DFT results

crystal, system, method, remark, ¹¹⁵In quadrupole coupling C_Q (eQV_zz/h) [MHz], quadrupolar asymmetry parameter η_Q
low-density non-crystalline InGaZnO4 (mass density 4.75 g/cm³), "In atom (with a share of the trapped electrons; neighbours O at 2.11 and 2.21 Å; nearest metal Zn at 2.66 Å; 2.28 Å from the defect) at an O vacancy holding one H (charge -1; as H on metal; the missing O was bonded to 2 In and 1 Zn; nearest metals Zn at 1.8 Å, In at 2.3 Å, In at 2.3 Å, Ga at 3.2 Å and Ga at 3.7 Å)", HSE06 on r²SCAN geometries, "such values missed their lab check, which had only other elements; a learned potential made the glass; metals trap two of the electrons, and in HSE06 such forms are almost never as stable as charge +1", 419, 0.59